First-principles data

DFT (r2SCAN) gives the O-site F dopant in low-density a-InGaZnO4 (4.75 g/cc) (at an O site with original bond lengths of 1.95, 2.00 and 2.05 Å (Zn–O) and 2.06 Å (In–O)) (remark: a learned potential made the glass; not checked against measurements; one site in one model) a Fermi level, counted upwards from the conduction band minimum, at which the ion takes two electrons and parts into a neutral O vacancy and a distant ion (charge +1) of 0.67 eV.